Calculated properties

Compound; Symmetry; Case; Theory; Remark; Result
wurtzite zinc oxide; P6_3mc, no. 186; V_Zn–N_O center, charge -2, spin 1/2, about Cs symmetry, nucleus: O with 3 Zn at 1.88 Å, 3.64 Å from the atom with the most spin; DFT-HSE06; -; "¹⁷O A_iso -1.24 MHz; anisotropic part b of the ¹⁷O hyperfine interaction (A∥ = a_iso + 2b) -0.83 MHz; eQV_zz/h at the ¹⁷O nucleus 4.38 MHz; asymmetry parameter η 0.03; net spin within the atom's Voronoi cell 0.004 electrons; p contribution to the site's PAW-sphere spin magnetisation 0.003 electrons"
α-quartz silica; P3_221, no. 154; B_Si–B_Si center, charge -1, spin 1/2, about C1 symmetry, nucleus: O with 1 B at 1.43 Å and 1 Si at 1.59 Å, 2.39 Å from the atom with the most spin; DFT-HSE06; -; "¹⁷O A_iso -5.86 MHz; anisotropic part b of the ¹⁷O hyperfine interaction (A∥ = a_iso + 2b) -10.4 MHz; eQV_zz/h at the ¹⁷O nucleus -6.47 MHz; asymmetry parameter η 0.39; net spin within the atom's Voronoi cell 0.056 electrons; net s-electron spin within the atom's projector augmented-wave sphere 0.001 electrons"
beta-Ga2O3; C2/m; P on O's site, charge 0, spin 1/2, on the O site with 3 Ga at a mean 1.91 Å, about Cs symmetry, nucleus: O with 3 Ga at 1.84 to 1.96 Å, 3.16 Å from the atom with the most spin, mean of 2 alike; PBEsol on HSE06 geometries; this charge is never the stable one; "¹⁷O A_iso -16.4 MHz; anisotropic part b of the ¹⁷O hyperfine interaction (A∥ = a_iso + 2b) -4.33 MHz; eQV_zz/h at the ¹⁷O nucleus 6.59 MHz; net spin within the atom's Voronoi cell 0.031 electrons"
monoclinic hafnium oxide; P2_1/c, no. 14; Fe_i, charge 0, spin 1, about C1 symmetry, nucleus: O with 4 Hf at 2.16 to 2.32 Å and 1 Fe at 2.41 Å, 2.41 Å from the atom with the most spin; PBEsol on HSE06 geometries; -; "¹⁷O A_iso -18.9 MHz; anisotropic part b of the ¹⁷O hyperfine interaction (A∥ = a_iso + 2b) -4.08 MHz; net spin within the atom's Voronoi cell 0.049 electrons"
periclase (magnesium oxide); -; C_O, charge +2, spin 1, about C2v symmetry, nucleus: O with 6 Mg at 2.08 to 2.14 Å, 3.27 Å from the atom with the most spin, mean of 4 alike; PBEsol on HSE06 geometries; this charge is never the stable one; "¹⁷O A_iso -1.33 MHz; anisotropic part b of the ¹⁷O hyperfine interaction (A∥ = a_iso + 2b) -1.13 MHz; eQV_zz/h at the ¹⁷O nucleus -0.46 MHz; net spin within the atom's Voronoi cell 0.012 electrons"
sinoite (disilicon dinitride oxide); -; Ti_Si, charge -1, spin 1/2, about C1 symmetry, nucleus: O with 1 Si at 1.59 Å and 1 Ti at 1.84 Å, 1.84 Å from the atom with the most spin; DFT-HSE06; -; "¹⁷O A_iso 5.55 MHz; anisotropic part b of the ¹⁷O hyperfine interaction (A∥ = a_iso + 2b) 1.34 MHz; eQV_zz/h at the ¹⁷O nucleus -2.41 MHz; asymmetry parameter η 0.18; net spin within the atom's Voronoi cell 0.011 electrons; net s-electron spin within the atom's projector augmented-wave sphere -0.001 electrons"
alpha-alumina; R-3c, no. 167; O_i–O_i center, charge +2, spin 1, about C1 symmetry, nucleus: O with 1 O at 1.38 Å and 2 Al at 1.84 to 1.85 Å, part of the defect, 2.07 Å from the atom with the most spin; DFT-HSE06; -; "¹⁷O A_iso -36.6 MHz; anisotropic part b of the ¹⁷O hyperfine interaction (A∥ = a_iso + 2b) -19.0 MHz; eQV_zz/h at the ¹⁷O nucleus -15.9 MHz; asymmetry parameter η 0.15; net spin within the atom's Voronoi cell 0.209 electrons; net s-electron spin within the atom's projector augmented-wave sphere 0.010 electrons"
rutile germanium dioxide; P4_2/mnm, no. 136; H_i–V_Ge center, charge -2, spin 1/2, about Cs symmetry, nucleus: O with 2 Ge at 1.78 Å, 2.79 Å from the atom with the most spin, mean of 2 alike; PBEsol on HSE06 geometries; -; "¹⁷O A_iso -6.30 MHz; anisotropic part b of the ¹⁷O hyperfine interaction (A∥ = a_iso + 2b) -8.49 MHz; net spin within the atom's Voronoi cell 0.054 electrons"